[BEEF-vdW] ordered Si0.5Sn0.5 [I-4], (001) biaxial strain, ε = -1.6%: harmonic mean of the directional hole effective masses = 0.081 m₀, strain energy = 4.521 meV/atom, average of the two in-plane principal stresses (tension taken as positive) = -1.653 GPa
[DFT (LDA)] Co2NiPd [P4/nmm]: calculated band gap = 0.00 eV
[DFT (r2SCAN)] TiRu5Al4 [P4/mmm], at 5 GPa: ΔV/V = -2.115 %
[PET-OMat-S (machine-learned potential)] Ca2Cu3AlGa4 [P-4m2] (remark: without LO-TO splitting): top zone-centre optical mode = 270 1/cm
[GLLB-SC] Mg2GeS4 [P-3m1], cell parameters taken from Mg2SiS4: calculated band gap = 3.42 eV
[GFN1-xTB (tight binding)] Ti4N5 [I4/m], +3.6% shear strain between [110] and [001]: strain energy = 4.128 meV/atom, tangential stress = 3.896 GPa
[HSE12s] Cu3Au-type HfPt3: Voigt-Reuss-Hill Poisson ratio ν_VRH = 0.288, longitudinal wave speed c_L in a polycrystal = 4.596 km/s, polycrystalline transverse sound velocity = 2.508 km/s, elastic Debye temperature θ_D = 330.8 K
[r2SCAN+D3(BJ)-ATM] Ba2Si3O8 [P21], +1.5% (001) biaxial strain, out-of-plane dimension fixed: lowest zone-centre optic mode frequency (negative when imaginary) = 45.50 1/cm